We ran TASK on r2SCAN geometries on 3C-SiC (F-43m) with P on 0.926% of the Si sites (4.5×10²⁰ cm⁻³) (periodic array of neutral dopants, at the undoped r2SCAN lattice, no spin-orbit coupling) (remark: not checked against measurements) and found that its EF − EC (rigid-band approximation, undoped host at the same electron concentration) is 0.324 eV and its electronic density of states at EF from the undoped band structure, rigidly filled with the same number of conduction electrons is 2.2e+21 per eV per cm³.
We ran LAK on r2SCAN geometries on InAs:Te (F-43m, N_Te = 5.6×10²⁰ cm⁻³, 3.12% of As sites) (regular array of uncharged dopant atoms, r2SCAN+rVV10-optimized cell of the undoped host, spin-orbit effects omitted) (remark: not checked against measurements; the sampled k-points may miss some valleys) and found that its EF − EC (undoped host with the same number of electrons in jellium) is 1.182 eV.
We ran r2SCAN meta-GGA on R3m-phase InGaZnO4 doped on the In site at Hf/(Hf + In) = 25 at.% (3.1×10²¹ Hf atoms/cm³) (host crystal with unmixed Ga and Zn layers at its undoped r2SCAN lattice constants, regularly spaced neutral dopants, without spin-orbit effects) (remark: not checked against measurements) and found that its Fermi level position with respect to the conduction band edge (EF − Ec) is 1.835 eV.
When β-phase Ga2O3 (C2/m) doped on Ga sites to Si/(Si + Ga) = 1.67 at.% (6.3×10²⁰ Si atoms/cm³) (neutral dopant in a periodic supercell, site coordinated by 4 O, undoped r2SCAN lattice parameters, without SOC) is calculated with TASK on r2SCAN geometries (remark: not checked against measurements), the Fermi level position with respect to the conduction band edge (EF − Ec) is 0.770 eV.
We ran TASK on r2SCAN geometries on β-phase Ga2O3 (C2/m) doped on O sites to F/(F + O) = 1.67 at.% (9.5×10²⁰ F atoms/cm³) (r2SCAN cell dimensions of the dopant-free crystal, periodic neutral dopants, site 3-fold coordinated by Ga (1 of these tetrahedral), local point group m, spin-orbit effects excluded) (remark: not checked against measurements; another form is close in energy, and other methods may prefer it) and found that its EF − EC (rigid-band approximation, undoped host at the same electron concentration) is 0.971 eV and its electronic density of states at EF from the undoped band structure, rigidly filled with the same number of conduction electrons is 1.8e+21 per eV per cm³.
When R3m-phase InGaZnO4 doped on the In site at W/(W + In) = 11.1 at.% (1.4×10²¹ W atoms/cm³) (crystalline, Ga and Zn in distinct layers, ordered neutral dopants, lattice constants fixed at pristine r2SCAN values, dopant site symmetry m, SOC neglected) is calculated with TASK on r2SCAN geometries (remark: not checked against measurements; dopant states pin the Fermi level, so the carrier count is an estimate), the Fermi level position with respect to the conduction band edge (EF − Ec) is 0.475 eV.
When SiGe:Bi (F-43m, N_Bi = 3.7×10²⁰ cm⁻³, 1.56% of Si sites) (periodically doped ordered alloy, neutral impurities, r2SCAN cell parameters from before doping, excluding SOC) is calculated with TASK on r2SCAN geometries (remark: not checked against measurements), the EF − EC (undoped host with the same number of electrons in jellium) is 0.148 eV.
We ran HSE06 on r2SCAN geometries on InAs:S (F-43m, N_S = 6.6×10²⁰ cm⁻³, 3.7% of As sites) (regular array of uncharged dopant atoms, r2SCAN+rVV10-optimized cell of the undoped host, spin-orbit effects omitted) (remark: not checked against measurements; the sampled k-points may miss some valleys) and found that its EF − EC (undoped host with the same number of electrons in jellium) is 1.402 eV.
When Sb-doped Si3Ge (P-4m2, 2.08% of Ge sites substituted, 2.5×10²⁰ cm⁻³) (periodically doped ordered alloy, neutral impurities, r2SCAN cell parameters from before doping, excluding SOC) is calculated with LAK on r2SCAN geometries (remark: not checked against measurements; the sampled k-points may miss some valleys), the EF − EC (undoped host with the same number of electrons in jellium) is 0.225 eV.
When InP:Si (F-43m, N_Si = 7.3×10²⁰ cm⁻³, 3.7% of In sites) (regular array of uncharged dopant atoms, r2SCAN+rVV10-optimized cell of the undoped host, spin-orbit effects omitted) is calculated with TASK on r2SCAN geometries (remark: not checked against measurements; the sampled k-points may miss some valleys), the EF − EC (undoped host with the same number of electrons in jellium) is 0.760 eV.
We ran LAK on r2SCAN geometries on GaN (space group P63mc) with 2.08% Te occupancy of the N sites (9.2×10²⁰ Te atoms per cm³) (neutral dopants on a regular lattice, r2SCAN cell of the dopant-free crystal, SOC off) (remark: not checked against measurements) and found that its Fermi level position with respect to the conduction band edge (EF − Ec) is 1.095 eV.
We ran TASK on r2SCAN geometries on Ge:As (Fd-3m, [As] = 6.8×10²⁰ cm⁻³, 1.56% of Ge sites) (non-SOC calculation, ordered array of neutral impurities, host at its undoped r2SCAN lattice constants, conduction band edge defined at L) (remark: not checked against measurements; the sampled k-points may miss some valleys) and found that its EF − EC (undoped host with the same number of electrons in jellium) is 0.419 eV.
We ran LAK on r2SCAN geometries on GaAs:S (F-43m, N_S = 3.4×10²⁰ cm⁻³, 1.56% of As sites) (neutral dopants on a regular lattice, r2SCAN cell of the dopant-free crystal, SOC off) (remark: not checked against measurements) and found that its EF − EC (rigid-band approximation, undoped host at the same electron concentration) is 0.479 eV and its electronic density of states at EF from the undoped band structure, rigidly filled with the same number of conduction electrons is 2.5e+21 per eV per cm³.
We ran HSE06 on r2SCAN geometries on P-doped 4H-SiC (P6₃mc, 1.3×10²¹ cm⁻³, 2.78% of Si sites substituted) (neutral dopant in a periodic supercell, quasi-cubic site with 4 C neighbors, undoped r2SCAN lattice parameters, 3m site symmetry, without SOC) (remark: not checked against measurements; another form is close in energy, and other methods may prefer it; the Fermi level is uncertain) and found that its Fermi level position with respect to the conduction band edge (EF − Ec) is 0.362 eV.
When chlorine-doped 2H-WS2 (P63/mmc) at a doping level of 5.7×10²⁰ atoms/cm³ (1.56% S-site substitution) (neutral dopants periodically arranged in the layered bulk, cell fixed to the undoped r2SCAN+rVV10 one, spin-orbit interaction omitted) is calculated with r2SCAN on r2SCAN+rVV10 geometries (remark: not checked against measurements), the EF − EC (rigid-band approximation, undoped host at the same electron concentration) is 0.133 eV and the electronic density of states at EF from the undoped band structure, rigidly filled with the same number of conduction electrons is 6.8e+21 per eV per cm³.
We ran LAK on r2SCAN geometries on GaN (space group P63mc) with 1.39% Ge occupancy of the Ga sites (6.1×10²⁰ Ge atoms per cm³) (neutral dopants on a regular lattice, r2SCAN cell of the dopant-free crystal, SOC off) (remark: not checked against measurements) and found that its EF − EC (undoped host with the same number of electrons in jellium) is 0.931 eV.